Simulation summary

diamond cubic Si in Fd-3m, interstitial Cr, net spin 5 μB at charge +1 and 4 μB at charge 0 by hybrid DFT (HSE06) (remark: one charge would lose its carrier to a band; depends on the cell's size) -> (1+/0) level relative to the valence band maximum 1.14 eV, (1+/0) level's depth below the conduction band minimum 0.00 eV [experiment: Si (Fd-3m): defect level above the valence band 0.95 eV (for Cr, donor (0/+), interstitial), defect level below the conduction band 0.225 eV (single crystal, for Cr, donor, interstitial site, proposed identification, zero-field activation energy, DLTS)]
a vacancy of W in free-standing monolayer WSSe (Janus 2H) by r2SCAN+rVV10 (remark: such values missed their lab check) -> (1+/0) level relative to the valence band maximum -0.06 eV, (1+/0) level's depth below the conduction band minimum 1.91 eV, CTL (+1/0) w.r.t. vacuum -5.73 eV, (0/1−) level relative to the valence band maximum 1.05 eV, (0/1−) level's depth below the conduction band minimum 0.80 eV, CTL (0/-1) w.r.t. vacuum -4.61 eV
rhombohedral LaAlO3 in R-3c, Cu on Al's site, in its lowest form at each charge by DFT (r2SCAN) (remark: not checked against measurements) -> (1−/2−) level relative to the valence band maximum 3.42 eV
monoclinic ZrO2 in P21/c, Co on Zr's site, net spin 4 μB at charge +1 and 5 μB at charge 0 by HISS (remark: the same atoms are lower as another defect; the spin is unsure; the host itself traps this carrier about as well; this method missed its lab check) -> (1+/0) level relative to the valence band maximum 0.94 eV, (1+/0) level's depth below the conduction band minimum 5.20 eV
molybdenite (molybdenum disulfide) in No. 194, Zr at the Mo position (ZrMo) by hybrid DFT (HSE06) (remark: less sure for a partly filled d or f shell) -> (0/1−) level relative to the valence band maximum 0.22 eV, (0/1−) level's depth below the conduction band minimum 1.23 eV, (1−/2−) level relative to the valence band maximum 0.73 eV, (1−/2−) level's depth below the conduction band minimum 0.72 eV
bixbyite In2O3 in Ia-3, Mn on In's site, in its lowest form at each charge by hybrid DFT (HSE06) (remark: its two charges lie on unlike sites or axes; not checked against measurements) -> (1+/0) level relative to the valence band maximum 1.87 eV, pressure coefficient of the (+1/0) charge transition level with respect to the valence band edge 30 meV/GPa, pressure coefficient of the (+1/0) transition level relative to the conduction band, as depth below the CBM 7 meV/GPa
h-boron nitride, Y at the B position (YB) by r2SCAN+rVV10 with HSE06 band edges + a polaron self-interaction correction (remark: may be too deep; less sure for a partly filled d or f shell; the host's gap may be too narrow) -> (1+/0) level relative to the valence band maximum 1.20 eV, (1+/0) level's depth below the conduction band minimum 4.31 eV
O2 on Se's site in free-standing monolayer PdSe2 (pentagonal) by r2SCAN+rVV10 + SOC (remark: the same atoms are lower as another defect; such values missed their lab check) -> (1+/0) level relative to the valence band maximum -0.60 eV, (1+/0) level's depth below the conduction band minimum 2.21 eV, CTL (+1/0) w.r.t. vacuum -6.21 eV
zinc-blende GeSi in F-43m, Fe on Ge's site by r2SCAN with HSE06 band edges (remark: less sure for a partly filled d or f shell; a charge may not be stable; this method missed its lab check) -> (1−/2−) level relative to the valence band maximum 0.99 eV, (1−/2−) level's depth below the conduction band minimum 0.11 eV
zinc-blende gallium arsenide in No. 216, Te at the As position (TeAs) by HSE06 + a hydrogenic model with r2SCAN's band mass (remark: spin-orbit coupling matters here, and is left out; this method missed its lab check) -> (1+/0) level relative to the valence band maximum 1.36 eV, (1+/0) level's depth below the conduction band minimum 0.00 eV [experiment: GaAs (F-43m): defect level below the conduction band 0.006 eV (for Te, simple donor), defect level below the conduction band 0.00589 eV (for Te, donor)]
carbon in No. 227, Sc at a substitutional site (ScC) by G0W0 from r2SCAN + r2SCAN relaxation energies (remark: less sure for a partly filled d or f shell; the host's gap may be too narrow; not converged with the cell's size; not checked against measurements) -> (1+/0) level relative to the valence band maximum 1.10 eV, (0/1−) level relative to the valence band maximum 2.45 eV
freestanding 1T-HfSe2 monolayer with one Au adatom by hybrid DFT (HSE06) (remark: such values missed their lab check) -> (1+/0) level relative to the valence band maximum 1.11 eV, (1+/0) level's depth below the conduction band minimum 0.25 eV, CTL (+1/0) w.r.t. vacuum -5.03 eV